{"formula": "WRhPt3Ni(010) slab", "sg": "No. 63", "case": "14.0 Å film", "xc": "AM05", "density of states within about 0.2 eV of the Fermi level [states/eV per atom]": 1.117}
{"formula": "Mo2C (molybdenum hemicarbide)", "sg": "No. 162", "case": "Au_{Mo}, 1 in 18", "xc": "hybrid DFT (HSE06)", "remark": "doubtful: the cell isn't fully relaxed", "density of states within about 0.4 eV of the Fermi level [states/eV per atom]": 0.436}